DFT results

Compound, Space group, Case, Functional, Remark, per-atom excess energy E_exc vs. bulk (0 K) [eV per atom], Excess energy per unit nominal surface area at 0 K [J m⁻²]
MoSi2, I4/mmm, "free-standing 0.58 nm diameter [110] nanowire, 9 atoms per repeat, as Mo3Si6", PBEsol on rescaled r²SCAN geometries, not checked against measurements; partly reconstructed from the ideal cut, 1.497, 2.62
TaAs, I41md, "freestanding 0.67 nm (112) film, 6-atomic-layer slab, asymmetrically terminated, topmost layer Ta", PBEsol on rescaled r²SCAN geometries, not checked against measurements, 0.685, 2.16